## α-Al2O3 [R-3c], C on Al's site next to N on O's site, charge -1, spin 1/2, about C1 symmetry, nucleus: Al with 5 O at 1.87 to 1.99 Å and 1 N at 2.01 Å, 2.87 Å from the atom with the most spin
r2SCAN on HSE06 geometries results
remark: this charge is never the stable one; the isotropic part lacks core polarization
isotropic hyperfine parameter a for ²⁷Al: 38.4 MHz
axial hyperfine coupling constant b of ²⁷Al with A∥ = a + 2b: 2.91 MHz